Simulation summary

| Crystal | Space group | Theory | Result |
|---|---|---|---|
| Mo₂CF₂ | P3̄m1, #164 | vdW-DF-cx | volumetric mass density 6.55 g/cm³; formation energy with respect to competing phases 223 meV/atom |
| AuCo₂LiO₄ | P3̄m1, #164 | r2SCAN+U | volumetric mass density 8.46 g/cm³; formation energy with respect to competing phases 5 meV/atom |
| Ca₂BaI₆ | P3̄1m, #162 | r2SCAN+rVV10 | volumetric mass density 4.03 g/cm³; formation energy with respect to competing phases 51 meV/atom; cohesive energy 3.59 eV/atom |
| Mg₃Er | Pm3̄m, #221 | PBEsol | volumetric mass density 4.10 g/cm³; total density of states (TDOS) at EF 0.88 per eV per atom |